{"formula": "Ru(0001) with 1 ML of H in fcc sites", "case": "N atom (in C12H33HfN4, which has no bond to the surface; bonded to 2 C and Hf; one of 3 alike) of reacted Hf(NEtMe)4 (turned into C12H33HfN4 (with H from the slab, with no bond to the surface)), coverage 0.63 per nm²", "xc": "PBEsol ΔSCF on r²SCAN+rVV10 geometries", "remark": "not checked against measurements; other products may be lower; the hole is probably overscreened in this small cell", "core-level N 1s binding-energy shift (relative to N bonded to 2 C and Hf in gaseous Hf(NEtMe)4, after adding the adsorbate-free surface's work function) [eV]": 1.11}
{"formula": "diamond (carbon)", "case": "V(C)–N(C) complex, charge 0, spin 1/2, about Cs symmetry, nucleus: N with 3 C at 1.47 to 1.48 Å, part of the defect, 2.74 Å from the atom with the most spin", "xc": "PBEsol on HSE06 geometries", "remark": "may be spin-contaminated", "a_iso(¹⁴N) [MHz]": 3.58, "¹⁴N anisotropic hyperfine constant b (A∥ = a + 2b) [MHz]": 1.17, "CQ(¹⁴N) [MHz]": -6.50, "local spin population from Voronoi analysis [electrons]": 0.020}
{"formula": "non-crystalline In–Ga–Zn oxide with [In]:[Ga]:[Zn] = 1:3:6", "case": "O atom (bonded to 2 In, 1 Ga and 1 Zn; 2.99 Å from the defect) at an O vacancy (charge 0; the missing O was bonded to 3 In and 1 Zn; nearest metals In at 2.0 Å, Zn at 2.4 Å, In at 2.5 Å, In at 2.5 Å and In at 3.0 Å)", "xc": "HSE06 on r²SCAN geometries", "remark": "such values missed their lab check; a learned potential made the glass; it may ionize in a larger cell", "¹⁷O quadrupole coupling C_Q (eQV_zz/h) [MHz]": 2.01}
{"formula": "amorphous In-Ga-Zn oxide (In:Ga:Zn = 1:4:1)", "case": "O atom (bonded to 1 In, 1 Ga and 1 Zn; 3.51 Å from the defect) at an O vacancy holding one H (charge -1; as H on metal; the missing O was bonded to 1 In and 2 Ga; nearest metals In at 1.8 Å, Ga at 1.8 Å, Ga at 2.4 Å, Ga at 3.2 Å and Ga at 3.3 Å)", "xc": "LAK on r²SCAN geometries", "remark": "such values missed their lab check; a learned potential made the glass; metals trap two of the electrons, and in HSE06 such forms are almost never as stable as charge +1", "¹⁷O quadrupole coupling C_Q (eQV_zz/h) [MHz]": -3.62}
{"formula": "pristine rutile SnO2(110) surface", "case": "band of the Sn-Cl stretch of Cl bonded to Sn (one mode per cell) at the reacting site after the step HfCl4 → HfCl3* + Cl*, 1.3 nm² cell", "xc": "r²SCAN+rVV10", "remark": "the product may have lower forms", "avg. bond length (stretching bonds) [Å]": 2.356, "axial component of the bond's Cartesian interatomic force constant [eV/Å²]": 10.2}
{"formula": "gas-phase ligand metathesis Co(acac)2 + BCl3 → Co(acac)Cl + BCl2OC(CH3)(CHC(CH3)(O))", "case": "acac: acetylacetonate", "xc": "transition-state theory with Eckart tunneling on PBE0-D3(BJ)//ωB97X-D3(BJ)", "remark": "not checked against measurements; overstated, as the saddle lies below the reactants", "log₁₀ of the second-order rate constant (cm³ molecule⁻¹ s⁻¹) in the infinite-pressure limit at 100 °C": -11.8, "log₁₀ of the second-order rate constant (cm³ molecule⁻¹ s⁻¹) in the infinite-pressure limit at 200 °C": -12.4, "log₁₀ of the second-order rate constant (cm³ molecule⁻¹ s⁻¹) in the infinite-pressure limit at 300 °C": -12.8, "log₁₀ of the second-order rate constant (cm³ molecule⁻¹ s⁻¹) in the infinite-pressure limit at 400 °C": -13.1}
{"formula": "the reaction CH3O* → CH3* + O* on Co/Si-terminated CoSi2(110)", "xc": "harmonic transition-state theory on optB88-vdW//rev-vdW-DF2", "remark": "the same calculation in rev-vdW-DF2 missed its lab check on barriers", "lg(k_fwd/s⁻¹) at 200 °C": 2.3, "lg(k_fwd/s⁻¹) at 300 °C": 4.4, "lg(k_fwd/s⁻¹) at 400 °C": 5.9, "log₁₀(k_−1/s⁻¹), reverse step, per site with θ = 1 for each reacting adsorbate, T = 300 °C": -4.5}
{"formula": "gaseous SiHMe(OEt)", "case": "name: ethoxohydrido(methyl)silicon", "xc": "G0W0@ωB97X-D3(BJ)//ωB97X-D3(BJ)", "remark": "not checked against measurements", "EB of occupied level 1 (numbered from the HOMO, degenerate levels grouped) [eV]": 7.8, "EB of occupied level 2 (numbered from the HOMO, degenerate levels grouped) [eV]": 10.9, "EB of occupied level 3 (numbered from the HOMO, degenerate levels grouped) [eV]": 11.2, "EB of occupied level 4 (numbered from the HOMO, degenerate levels grouped) [eV]": 11.3, "EB of occupied level 5 (numbered from the HOMO, degenerate levels grouped) [eV]": 11.7, "EB of occupied level 6 (numbered from the HOMO, degenerate levels grouped) [eV]": 11.9}
{"formula": "4H-SiC", "sg": "P63mc", "case": "vanadium (V, which isn't a vacancy) on Si's site next to interstitial H, 4H polytype, charge 0, spin 1, on the quasi-cubic site of Si, about Cs symmetry, nucleus: C with 3 Si at 1.84 to 1.85 Å and 1 V at 2.00 Å, 2.0 Å from the atom with the most spin", "xc": "HSE06 hybrid DFT", "¹³C hyperfine A-tensor eigenvalue closest to zero [MHz]": -8.19, "¹³C hyperfine principal value A2 (intermediate in magnitude) [MHz]": -11.5, "largest-magnitude principal component of the carbon-13 HFC tensor [MHz]": -13.1, "core contribution to A_iso(¹³C) [MHz]": 1.15}
{"formula": "α-Al2O3", "sg": "R-3c", "case": "Ni on Al's site, charge -2, spin 1/2, about C1 symmetry, nucleus: Al with 6 O at 1.81 to 2.07 Å, 2.76 Å from the atom with the most spin", "xc": "DD-PBE0 on HSE06 geometries", "local spin population from Voronoi analysis [electrons]": -0.001}
{"formula": "gaseous Hf(Si(CH3)(OSiH3)2)(CH3O)(MeCp)2", "xc": "ωB97X-D3(BJ)", "net dipole moment [D]": 3.95}
{"formula": "t-ZrO2:Tb (P42/nmc) with 6.25% Tb on the cation sublattice and 1.56% charge-compensating V_O on the O sublattice", "case": "stress-free, one quasi-random Zr30Tb2O63 cell", "xc": "HSE06 on r²SCAN+rVV10 geometries", "remark": "not checked against measurements; 4f levels left out", "highest occupied state relative to that of the ferroelectric Pca2_1 phase (anion alignment) [eV]": -0.14, "conduction-band offset relative to the polar Pca21 phase (anion-aligned) [eV]": 0.48}
{"formula": "CH3C(N)NC on the mixed aluminum/ruthenium-terminated RuAl (110) surface", "xc": "rev-vdW-DF2", "sum of net atomic Bader charges over the adsorbate [e]": -1.51, "ΔΦ upon adsorption (1 adsorbate per 1.01 nm²) [eV]": -0.21, "maximum harmonic vibrational wavenumber of the adsorbate [1/cm]": 3058}
{"formula": "In/Nb-substituted BaTiO3 in the perovskite structure (1 Ti-site In and 1 Ti-site Nb per 8 f.u.)", "case": "lowest arrangement found, stress-free, space group Cm, pseudocubic axes a ≤ b ≤ c", "xc": "r²SCAN+rVV10", "remark": "not checked against measurements; the cell is polar, so this may be a frozen ferroelectric's response; includes local shifts around the defects", "ionic polarization calculated from formal charges [μC/cm2]": 20.4}
{"formula": "α-cristobalite SiO2(101) surface with 4.9 single silanol groups per nm²", "case": "band of the antisymmetric Hf-Cl stretch of Cl bonded to Hf (mixed with the torsion of OH bonded to Si; one mode per cell) at the reacting site before the step O-HfCl3* + H2 → O-HfHCl2* + HCl (earlier: HfCl4 binds at O-H and loses Cl as HCl), 1.6 nm² cell", "xc": "rev-vdW-DF2", "remark": "not checked against measurements; less sure, as it couples to atoms that were held", "out-of-plane IR intensity per cell [km/mol]": 2.9}
{"formula": "porous OSG low-k dielectric (SiCOH) with Si:CH3 = 3:2 (represented by Si27C18O45H54)", "case": "reaction Si-O + H2S → Si-SH + H-O of one molecule with one Si-O bond, at one 1.61 Å bond picked for a low transition state, with the attacked Si bonded to 4 O, and the leaving O to 2 Si at an angle of 146° to the bond", "xc": "PBE0-D3(BJ) on r²SCAN+rVV10 geometries", "remark": "the glass is a bond-switching model", "computed Eg(Γ) before the molecule arrives [eV]": 7.70, "computed supercell band gap at Γ with the unreacted molecule nearby [eV]": 6.58, "computed transition-state band gap at Γ [eV]": 6.18, "computed band gap Eg of the simulation cell (Γ point, product) [eV]": 6.62}